{"compound": "HF on clean amorphous HfO2", "system": "undissociated, 0.84 molecules/nm²", "method": "r2SCAN+rVV10", "remark": "one small patch, and a learned potential made the glass; at best metastable, as a reacted form is lower in r2SCAN+rVV10", "shortest bond from adsorbate F to surface Hf [Å]": 2.45, "shortest hydrogen bond (F-H···O, from the adsorbate's H to the acceptor) [Å]": 1.45, "largest change in F-H bond length on adsorption [Å]": 0.097}